We ran ωB97M-V/SMD//B3LYP-D4 on the second transition state in the aqueous cleavage of the Ti-N bond of Ti(OH)3-NH2 (a cluster model of the oxidised surface of a nitride of Ti) by HO2⁻ (keeping its O-O bond) (3 further explicit waters, etchant at 1 mol/L, a path on which the metal first binds the new group; at this point: Ti-N breaks) and found that its Wiberg index of the scissile Ti–N bond to the leaving group is 0.05.